Computed values

Sr4Mg3Ag (P4/mmm), (110) surface, 14.3 Å film
functional: DFT (LDA)
density of states within about 0.2 eV of the Fermi level: 0.784 states/eV per atom

Mn<sub>2</sub>B (Fddd), (010) face, 7.1 Å film
functional: DFT-r2SCAN
remark: doubtful: the cells may be in different spin or electronic states, so their differences needn't come from the stated change
density of states within about 0.2 eV of the Fermi level: 0.921 states/eV per atom

ScPdCu (Cmcm)
functional: DFT-PBEsol
density of states within about 0.2 eV of the Fermi level: 0.728 states/eV per atom
shear modulus (Hill average): 41.12 GPa
Young's modulus (Hill average): 111.4 GPa
Poisson's ratio (Hill average): 0.354
longitudinal speed of sound in a polycrystal: 4.942 km/s
transverse speed of sound in a polycrystal: 2.346 km/s

Ti<sub>5</sub>PdSb<sub>2</sub> (I4/mcm), (101) face, 11.5 Å film
functional: r2SCAN+SOC
density of states within about 0.2 eV of the Fermi level: 1.129 states/eV per atom

Ru5RhPt2 (P3m1), (11-20) surface, 5.4 Å film
functional: r2SCAN+SOC
density of states within about 0.2 eV of the Fermi level: 1.376 states/eV per atom

PtCu<sub>4</sub>Ga (P-3m1), (10-10) face, 14.4 Å film
functional: DFT-PBEsol
density of states within about 0.2 eV of the Fermi level: 0.312 states/eV per atom

ScCl (R-3m), isolated sheet, 2 layers
functional: vdW-DF-C09
density of states within about 0.2 eV of the Fermi level: 1.782 states/eV per atom

CaAgCuSi<sub>2</sub> (I-4m2), (100) face, 4.1 Å film
functional: DFT-HSE06
density of states within about 0.2 eV of the Fermi level: 0.504 states/eV per atom

In<sub>3</sub>Cu<sub>2</sub>Co<sub>2</sub>Sb<sub>3</sub> (P3m1), (11-20) face, 4.1 Å film
functional: DFT-r2SCAN
density of states within about 0.2 eV of the Fermi level: 0.692 states/eV per atom

Ti4CoBi2 (I4/mcm), (101) surface, 4.4 Å film
functional: DFT-PBEsol
density of states within about 0.2 eV of the Fermi level: 1.284 states/eV per atom

LuFe<sub>4</sub>Ge<sub>2</sub> (P4<sub>2</sub>/mnm), (100) face, 7.0 Å film
functional: DFT-PBEsol
density of states within about 0.2 eV of the Fermi level: 0.898 states/eV per atom
spin polarisation near the Fermi level: -14.84 %
largest spin moment on one atom: 2.030 μB

ordered Hf<sub>0.5</sub>Zr<sub>0.5</sub>NbSi (I4mm), (100) face, 5.7 Å film
functional: r2SCAN+SOC
density of states within about 0.2 eV of the Fermi level: 0.954 states/eV per atom

Nb<sub>8</sub>Fe (Fmmm), (001) face, 6.8 Å film
functional: N12
density of states within about 0.2 eV of the Fermi level: 1.272 states/eV per atom
spin polarisation near the Fermi level: 6.28 %
largest spin moment on one atom: 1.313 μB

Rh<sub>2</sub>AgZn<sub>3</sub> (Cmmm), (010) face, 12.7 Å film
functional: DFT-r2SCAN
density of states within about 0.2 eV of the Fermi level: 0.302 states/eV per atom

Ti<sub>2</sub>ZnO (Cmcm), (110) face, 8.7 Å film
functional: DFT-r2SCAN
density of states within about 0.2 eV of the Fermi level: 0.620 states/eV per atom

Sr<sub>3</sub>Au<sub>2</sub>In<sub>7</sub> (C2/m), (100) face, 15.0 Å film
functional: r2SCAN+rVV10
remark: doubtful
density of states within about 0.2 eV of the Fermi level: 0.452 states/eV per atom

BaMg<sub>2</sub>PtAu (I4mm)
functional: DFT-PBEsol
density of states within about 0.2 eV of the Fermi level: 0.414 states/eV per atom
shear modulus (Hill average): 21.04 GPa
Young's modulus (Hill average): 56.57 GPa
elastic constant C11: 79.60 GPa
elastic constant C12: 44.85 GPa
elastic constant C13: 51.58 GPa

GaAl5 (P-3m1)
functional: r2SCAN+D3(BJ)
density of states within about 0.2 eV of the Fermi level: 0.369 states/eV per atom

In<sub>2</sub>AlSb<sub>3</sub> (Pmmn), (100) face, 5.0 Å film
functional: DFT-HSE06
remark: doubtful
density of states within about 0.2 eV of the Fermi level: 0.244 states/eV per atom

MoMn<sub>2</sub>Al (P4/mmm), (110) face, 6.2 Å film
functional: DFT-r2SCAN
remark: doubtful
density of states within about 0.2 eV of the Fermi level: 0.673 states/eV per atom
spin polarisation near the Fermi level: 2.37 %
largest spin moment on one atom: 3.788 μB

SrAl<sub>2</sub>H<sub>2</sub> (P-3m1), (11-20) face, 11.3 Å film
functional: DFT-PBEsol
density of states within about 0.2 eV of the Fermi level: 0.357 states/eV per atom

MoRu<sub>6</sub> (C2/m), (100) face, 8.4 Å film
functional: r2SCAN+SOC
density of states within about 0.2 eV of the Fermi level: 1.056 states/eV per atom

Ca3Ni4In4 (I-43m), (001) surface, 7.7 Å film
functional: DFT (LDA)
density of states within about 0.2 eV of the Fermi level: 0.773 states/eV per atom

BaMgGa<sub>3</sub> (I-4m2), (100) face, 6.8 Å film
functional: DFT-r2SCAN
density of states within about 0.2 eV of the Fermi level: 0.679 states/eV per atom

CoNiCu<sub>6</sub> (P3m1), (11-20) face, 3.7 Å film
functional: DFT-HSE06
density of states within about 0.2 eV of the Fermi level: 0.251 states/eV per atom
spin polarisation near the Fermi level: -3.44 %
largest spin moment on one atom: 2.089 μB

YHfNi (P4/nmm), (101) face, 14.6 Å film
functional: r2SCAN+rVV10
density of states within about 0.2 eV of the Fermi level: 0.911 states/eV per atom

FeSi<sub>2</sub> (Fm-3m), (110) face, 3.8 Å film
functional: TM
density of states within about 0.2 eV of the Fermi level: 0.510 states/eV per atom

NiAu<sub>3</sub> (P4/mmm), (110) face, 10.2 Å film
functional: vdW-DF3-opt1
density of states within about 0.2 eV of the Fermi level: 0.826 states/eV per atom

SrCaPtAu (F-43m), (110) face, 7.6 Å film
functional: TM
remark: doubtful
density of states within about 0.2 eV of the Fermi level: 0.380 states/eV per atom

MgLaCuGa<sub>2</sub> (I-4m2), (100) face, 6.4 Å film
functional: SG4
density of states within about 0.2 eV of the Fermi level: 0.722 states/eV per atom

Au5Zn4Ge (P4/mmm), (101) surface, 9.4 Å film
functional: DFT-PBEsol
density of states within about 0.2 eV of the Fermi level: 0.361 states/eV per atom

WCrB2 (I41md), (100) surface, 4.5 Å film
functional: DFT-r2SCAN
remark: doubtful
density of states within about 0.2 eV of the Fermi level: 0.523 states/eV per atom
spin polarisation near the Fermi level: 4.26 %
largest spin moment on one atom: 1.933 μB